Computed values

| compound | space group | system | functional | remark | binding energy (of the most stable configuration found, positive if they attract) [eV] |
|---|---|---|---|---|---|
| Cu | Fm-3m | C-F pair (interstitial C and F on Cu's site), 108-site supercell | RPBE on rescaled r²SCAN geometries | not checked against measurements | 0.193 |